DFT results

* CsRb2PtO4 (Immm): DFT-r2SCAN hole mass (along b) 8.8 m_e
* Na2Pd(SeO4)2 (P-1): DFT-r2SCAN mean Bader charge (Na) 0.91 e, mean Bader charge (Pd) 1.00 e, mean Bader charge (Se) 2.93 e, mean Bader charge (O) -1.09 e
* CaLaPt (P4/mmm): DFT-r2SCAN unscreened plasma energy of free electrons 3.67 eV, least unscreened plasma energy over polarisations 2.69 eV, lowest plasmon 10.93 eV, plasmonic quality −ε1/ε2 at 633 nm 0.57, sunlight absorbed by an opaque piece 43 %, daylight through a 10 nm film 42 %
* Sr<sub>2</sub>ZrF<sub>8</sub> (C2/m): DFT-r2SCAN elastic constant (C11) 78.0 GPa, elastic constant (C12) 60.3 GPa, elastic constant (C13) 36.8 GPa, elastic constant (C22) 187 GPa, elastic constant (C23) 43.3 GPa, elastic constant (C33) 93.6 GPa
* InCr<sub>2</sub>S<sub>4</sub> (Fd-3m): DFT-r2SCAN log moment slope with log volume 0.43, hydrostatic bulk modulus 83.3 GPa
* NpSi (Cmcm): DFT-r2SCAN electrons per atom (filled shells, Np 6d) 2.5, band centre from the Fermi level (filled shells, Np 6d) -2.40 eV, electrons per atom (filled shells, Np 5f) 4.1, band centre from the Fermi level (filled shells, Np 5f) -0.94 eV, electrons per atom (filled shells, Si 3p) 2.6, band centre from the Fermi level (filled shells, Si 3p) -2.86 eV
* CuMgPtO4 (Imma): r2SCAN+U energy above hull 58 meV/atom, density 7.43 g/cm³, formation energy with spin-orbit coupling -1.400 eV/atom
* Rb3InV2O8 (P-3m1): DFT-r2SCAN mean Bader charge (Rb) 0.87 e, mean Bader charge (In) 2.07 e, mean Bader charge (V) 2.23 e, mean Bader charge (O) -1.14 e
* Tl<sub>3</sub>La<sub>3</sub>NpS<sub>8</sub> (R-3m): r2SCAN+rVV10 largest spin moment within a sphere 2.94 μB
* WMnB (Pnma): DFT-r2SCAN volume 10.6 Å³/atom
* PdSe<sub>2</sub>O<sub>5</sub> (C2/c): r2SCAN+rVV10 bulk over shear modulus 1.57, longitudinal sound speed 3.25 km/s, transverse sound speed 1.91 km/s, mean sound speed 2.12 km/s, Debye temperature 259 K, minimum lattice thermal conductivity 0.67 W/(m K)
* Sc<sub>2</sub>PtSb (Amm2): DFT-r2SCAN shear modulus 48.0 GPa, Young's modulus 124 GPa, Poisson ratio 0.30, density 7.95 g/cm³, hydrostatic bulk modulus 100 GPa, universal anisotropy index 0.54
* Co<sub>2</sub>TeSeBr<sub>2</sub> (Pmm2): r2SCAN+rVV10 states at the Fermi level per eV per atom of its element (Co 3d) 0.28, states at the Fermi level per eV per atom of its element (Te 5s) 0.018, states at the Fermi level per eV per atom of its element (Te 5p) 0.081, states at the Fermi level per eV per atom of its element (Se 4p) 0.12, states at the Fermi level per eV per atom of its element (Br 4p) 0.087
* C<sub>3</sub>H<sub>10</sub>Cl<sub>2</sub>N<sub>2</sub>O<sub>4</sub> (P-1): r2SCAN+rVV10 formation energy -0.20 eV/atom
* Pd<sub>5</sub>AuBi (P4/mmm): DFT-r2SCAN absorption of a small sphere in water (400 to 700 nm) 18 μm²/μm³, absorption of a small sphere in water (700 to 1350 nm) 4.7 μm²/μm³
* CsHgNbCl<sub>6</sub> (P312): r2SCAN+rVV10 hole mass (in the ab plane) 11 m_e, hole mass (along c) 29 m_e
* Cu<sub>3</sub>ReCl<sub>2</sub>F<sub>6</sub> (C2/m): r2SCAN+rVV10 calculated band gap 0.00 eV
* Fe<sub>2</sub>VO<sub>4</sub> (C2/m): r2SCAN+U formation energy -1.94 eV/atom
* Zr<sub>2</sub>MnRu<sub>5</sub>B<sub>2</sub> (P4/mbm), 99Ru Mössbauer resonance: DFT-r2SCAN mean isomer shift against Ru metal -0.14 mm/s
* Mn<sub>5</sub>Ti(PO<sub>4</sub>)<sub>6</sub> (P1): r2SCAN+U elastic constant (C44) 58.6 GPa, elastic constant (C55) 57.0 GPa, elastic constant (C66) 44.2 GPa, elastic constant (C14) -0.3 GPa, elastic constant (C15) -1.9 GPa, elastic constant (C16) -0.5 GPa
* Rb2CaHf3O8 (R3m): DFT-r2SCAN electron effective mass 0.58 m_e
* VPdPt<sub>2</sub> (P4/mmm): DFT-r2SCAN states at the Fermi level per eV per atom of its element (V 3d) 1.78, states at the Fermi level per eV per atom of its element (Pd 4d) 0.64, states at the Fermi level per eV per atom of its element (Pt 5d) 0.66
* C3H10CdNO7P (No. 9): r2SCAN+rVV10 gap slope with pressure 71.9 meV/GPa, calculated gap slope with log volume -2.57 eV, calculated least direct gap slope with log volume -2.93 eV, hydrostatic bulk modulus 35.7 GPa
* SnTe2 (P63mc): r2SCAN+rVV10 states at the Fermi level 0.29 per eV per atom